Simulation summary

reaction CHCHCCHCHC* + O* → CCHCHCCHC* + OH* on the Ru(10-11) surface
functional: harmonic transition-state theory on RPBE//rev-vdW-DF2
log₁₀(k_1/s⁻¹), forward step, per site with θ = 1 for each adsorbed reactant, T = 200 °C: -2.1
log₁₀(k_1/s⁻¹), forward step, per site with θ = 1 for each adsorbed reactant, T = 300 °C: 0.6
log₁₀(k_1/s⁻¹), forward step, per site with θ = 1 for each adsorbed reactant, T = 400 °C: 2.5
common logarithm of the rate constant of the back reaction in s⁻¹ per site, at 300 °C and unit coverages: 1.4